{"formula": "tetragonal ZrGeO4", "sg": "I41/amd, #141", "xc": "HLE17", "CBM effective mass [m₀]": 1.10}
{"formula": "rhombohedral NaIrS2 (sodium iridium sulfide)", "sg": "R3m, #160", "xc": "MVS", "CBM effective mass [m₀]": 0.41}
{"formula": "monoclinic PbSn2ZnSe2S2", "sg": "Cm, #8", "xc": "DFT-PBEsol", "CBM effective mass [m₀]": 0.24}
{"formula": "rhombohedral CsGeH3", "sg": "R3m, #160", "xc": "hybrid DFT (HSE06)", "CBM effective mass [m₀]": 0.63}
{"formula": "monoclinic SrZnTeO5", "sg": "C2/c, #15", "xc": "AM05+U", "CBM effective mass [m₀]": 0.36}
{"formula": "MgSc2HfO6", "sg": "R3", "xc": "vdW-DF-C09", "remark": "doubtful", "CBM effective mass [m₀]": 2.21}
{"formula": "W2SeSTe2", "sg": "Pm", "xc": "optB88-vdW", "CBM effective mass [m₀]": 0.75}
{"formula": "monoclinic Mg2Zn2SnPbO8", "sg": "C2/m, #12", "xc": "DFT-PBEsol", "CBM effective mass [m₀]": 0.23}
{"formula": "orthorhombic Cu2SnSSe2", "sg": "Cmc21, #36", "xc": "hybrid DFT (HSE06)", "CBM effective mass [m₀]": 0.09}
{"formula": "Rb2NaTa3O9", "sg": "P-3m1", "xc": "DFT-PBEsol", "CBM effective mass [m₀]": 0.39}
{"formula": "hexagonal ordered Mo0.25W0.75N2", "sg": "P-6m2, #187", "xc": "r2SCAN+rVV10+SOC", "CBM effective mass [m₀]": 0.54}
{"formula": "AlNbO4", "sg": "Pnc2", "xc": "DFT (LDA)", "remark": "doubtful", "CBM effective mass [m₀]": 3.08}
{"formula": "trigonal Ge3Ga3Sb3SeS2", "sg": "P31m, #157", "xc": "vdW-DF3-opt2", "CBM effective mass [m₀]": 0.19}
{"formula": "trigonal BaTa2F6 (barium tantalum fluoride)", "sg": "P-31m, #162", "xc": "TM", "remark": "doubtful", "CBM effective mass [m₀]": 0.30}
{"formula": "monoclinic SrPbZnO2ICl", "sg": "Cm, #8", "xc": "MGGAC", "CBM effective mass [m₀]": 1.00}
{"formula": "rhombohedral CoIr3Sb4Se4", "sg": "R3, #146", "xc": "r2SCAN+rVV10", "CBM effective mass [m₀]": 0.42}
{"formula": "rhombohedral Lu2OSeF2", "sg": "R-3m, #166", "xc": "r2SCAN+rVV10", "CBM effective mass [m₀]": 1.14}
{"formula": "LiSr2CuSb2", "sg": "P-6m2", "xc": "DFT-PBEsol", "remark": "doubtful: the gap is so narrow that the bands may be inverted", "CBM effective mass [m₀]": 0.30}
{"formula": "tetragonal K2NaOBr", "sg": "P4/mmm, #123", "xc": "GAM", "CBM effective mass [m₀]": 0.35}
{"formula": "CaCdPH", "sg": "P63mc", "xc": "MS-B86bl", "CBM effective mass [m₀]": 0.46}
{"formula": "rhombohedral LaGaIn2O6 (lanthanum gallium indium oxide)", "sg": "R-3, #148", "xc": "DFT-PBEsol", "CBM effective mass [m₀]": 0.35}
{"formula": "CaZrTi2O7", "sg": "C2", "xc": "hybrid DFT (HSE06)", "CBM effective mass [m₀]": 2.22}
{"formula": "SnPbHf2O6", "sg": "R3m", "xc": "DFT (LDA)", "CBM effective mass [m₀]": 0.38}
{"formula": "monoclinic ordered Cs1.25Rb0.75Te", "sg": "Pm, #6", "xc": "DFT (r2SCAN)", "CBM effective mass [m₀]": 0.29}
{"formula": "monoclinic Sc2InBN4", "sg": "Pm, #6", "xc": "AM05", "CBM effective mass [m₀]": 0.20}
{"formula": "trigonal SnSi5C6", "sg": "P3m1, #156", "xc": "DFT-PBEsol", "CBM effective mass [m₀]": 0.44}
{"formula": "InAlO3", "sg": "Pmn21", "xc": "DFT-PBEsol", "CBM effective mass [m₀]": 0.36}
{"formula": "tetragonal NaAgAl2S4 (sodium silver aluminum sulfide)", "sg": "I-4, #82", "xc": "DFT (r2SCAN)", "CBM effective mass [m₀]": 0.27}
{"formula": "cubic BaRaZrSnO6", "sg": "F-43m, #216", "xc": "DFT (r2SCAN)", "CBM effective mass [m₀]": 0.45}
{"formula": "Mg2CdZnS4", "sg": "R3m", "xc": "MS0", "CBM effective mass [m₀]": 0.23}
{"formula": "orthorhombic CsMgCuSe2 (cesium magnesium copper selenide)", "sg": "Cmme, #67", "xc": "mBJ", "CBM effective mass [m₀]": 0.45}
{"formula": "rhombohedral CdHg6S7 (cadmium mercury sulfide)", "sg": "R3m, #160", "xc": "hybrid DFT (HSE06)", "CBM effective mass [m₀]": 0.06}